Simulation summary

r²SCAN on r²SCAN+rVV10 geometries run on bare MgO(100), F atom (in F5W; bonded to W; one of 2 alike) of the adsorbed product of the step WF6 → WF5* + F*, coverage 0.71 per nm² (remark: the product may have lower forms) finished: Q_Bader of F (ground state) = -0.59 e, Bader charge on F in the core-hole state, including the charge of the hole = 0.05 e, Bader electrons gained by the adsorbate upon core-hole creation (overestimates the charge transfer) = 0.29, max–min spread in initial-state F 1s chemical shifts among like atoms = 0.10 eV
r²SCAN on r²SCAN+rVV10 geometries run on pristine GaAs (110) facet, F atom (bonded to Mo; one of 6 alike) of intact adsorbed MoF6, areal coverage of 0.74 per square nanometer finished: Q_Bader of F (ground state) = -0.70 e, max–min spread in initial-state F 1s chemical shifts among like atoms = 0.46 eV
r²SCAN run on AlTi2C (P6_3/mmc, hexagonal), F bound to the Ti vacancy, F with 3 Ti neighbors, one Al vacates its site to form the antisite Al_Ti finished: F Bader charge = -0.84 e, Bader atomic volume of fluorine = 12.4 Å^3
r²SCAN run on one additional F atom incorporated in an amorphous Ta50C25N25 matrix, in one cell, at the highest saddle of the easiest endless path, with nearby atoms Ta 2.10, Ta 2.19, Ta 2.24, C 2.36, Ta 2.40, Ta 2.57 Å away (remark: a learned potential made the glass) finished: q_Bader(F) = -0.84 e, approximate V̄_F per atom = 6.2 Å^3, largest single-atom displacement in the host matrix (species: Ta) = 0.36 Å